Simulation summary

We ran r²SCAN on r²SCAN+rVV10 geometries on a surface Mo atom (bonded to O and 10 Mo, and to N of the adsorbate; 1.0 Å below the adsorbate-free surface's top heavy atom) beside reacted N2O (split into N2 (on Mo) and O (on Mo)) on Mo(110), with half a layer of O in threefold hollows (2×1) (coverage 0.89 per nm²) (remark: other products may be lower) and found that its ground-state partial charge on Mo from Bader analysis is 0.52 e and its Q_Bader of Mo (final state, incl. core-hole charge) is 0.09 e.